First-principles data

Compound	Symmetry	Case	expt.	Functional	Result
LaSn2	Cmce	-	-	MACE-MPA-0 (machine-learned potential)	minimum optical phonon frequency ω_min at the Γ point (imaginary modes negative) -33.38 cm^-1
TeSe5	C2	under an applied pressure of 4.5 GPa	-	GGA-PBE	minimum optical phonon frequency ω_min at the Γ point (imaginary modes negative) 48.74 cm^-1
hexagonal close-packed Lu	-	-	-	GGA-PBEsol	minimum optical phonon frequency ω_min at the Γ point (imaginary modes negative) 73.30 cm^-1
1T-SnS2	-	-2.4% [1-100] uniaxial strain	unstrained SnS2 (P-3m1): electronic permittivity 5.7 (along c, infrared reflectivity)	PBE+D3(BJ)	minimum optical phonon frequency ω_min at the Γ point (imaginary modes negative) 197.7 cm^-1; average electronic part of the relative permittivity 8.017
Ga2NP	P-4m2	under uniaxial strain of -3.6% in the [100] direction, other dimensions fixed	-	PET-MAD-S 1.6 (machine-learned potential)	minimum optical phonon frequency ω_min at the Γ point (imaginary modes negative) 134.7 cm^-1
ordered Na3OCl0.5I0.5	P4/mmm	-	-	MACE-MPA-0 (machine-learned potential)	minimum optical phonon frequency ω_min at the Γ point (imaginary modes negative) 65.51 cm^-1
Li6ZnO4	P42/nmc	+1.5% biaxial strain in the (001) plane	-	PET-OMAD-S (machine-learned potential)	minimum optical phonon frequency ω_min at the Γ point (imaginary modes negative) 130.9 cm^-1
Ni4GeSi3	Pm	-	-	PET-OMat-S (machine-learned potential)	minimum optical phonon frequency ω_min at the Γ point (imaginary modes negative) 137.4 cm^-1
hexagonal close-packed Rb	-	-	-	GGA-PBEsol	minimum optical phonon frequency ω_min at the Γ point (imaginary modes negative) 18.55 cm^-1
Mg5S3Se2	Cm	-	-	PET-OMat-S (machine-learned potential)	minimum optical phonon frequency ω_min at the Γ point (imaginary modes negative) 64.06 cm^-1
Cs2O6IBr	Cm	-	-	revPBE+D3(BJ)	minimum optical phonon frequency ω_min at the Γ point (imaginary modes negative) 52.29 cm^-1
Na2PdC2	P-3m1	-	-	GGA-PBEsol	minimum optical phonon frequency ω_min at the Γ point (imaginary modes negative) 87.27 cm^-1
MoTe2	-	sheet	-	r²SCAN	minimum optical phonon frequency ω_min at the Γ point (imaginary modes negative) 117.3 cm^-1
Ba2HfO4	I4/mmm	under uniaxial strain of -3% in the [001] direction, other dimensions fixed	-	GGA-PBEsol	minimum optical phonon frequency ω_min at the Γ point (imaginary modes negative) 96.12 cm^-1
ReMnAl2Ge2	P-4m2	-	-	PET-OMat-S (machine-learned potential)	minimum optical phonon frequency ω_min at the Γ point (imaginary modes negative) 92.81 cm^-1
WC-type MoN	-	-	-	GGA-PBE	minimum optical phonon frequency ω_min at the Γ point (imaginary modes negative) 475.8 cm^-1
ZrGeO4	I-4m2	under an applied pressure of 6 GPa	-	SevenNet-0+D3(BJ) (machine-learned potential)	minimum optical phonon frequency ω_min at the Γ point (imaginary modes negative) 135.2 cm^-1
monoclinic LiBO2	-	under an applied pressure of 6 GPa	-	GGA-PBEsol	minimum optical phonon frequency ω_min at the Γ point (imaginary modes negative) 143.9 cm^-1; average electronic part of the relative permittivity 2.918; long-wavelength refractive index n∞ averaged over polarisation directions 1.708
delta′-LiAl3	Pm-3m	-0.75% uniaxial strain along [111]	-	CHGNet 0.3.0 (machine-learned potential)	minimum optical phonon frequency ω_min at the Γ point (imaginary modes negative) 149.8 cm^-1
TiB12C2	R-3m	-	-	PET-OMAD-S (machine-learned potential)	minimum optical phonon frequency ω_min at the Γ point (imaginary modes negative) -161.6 cm^-1
ordered W0.5Mo0.5Si2	Cmmm	-	-	GGA-PBEsol	minimum optical phonon frequency ω_min at the Γ point (imaginary modes negative) 176.6 cm^-1
BeZnTe2	P3m1	-	-	MACE-MPA-0 (machine-learned potential)	minimum optical phonon frequency ω_min at the Γ point (imaginary modes negative) 54.83 cm^-1
Ge5Si	Imm2	(001) plane strained biaxially by +1.5%	-	DFT-LDA	minimum optical phonon frequency ω_min at the Γ point (imaginary modes negative) 83.50 cm^-1
SnO2	P3221	on the lattice of TiO2	-	GGA-PBEsol	minimum optical phonon frequency ω_min at the Γ point (imaginary modes negative) 79.62 cm^-1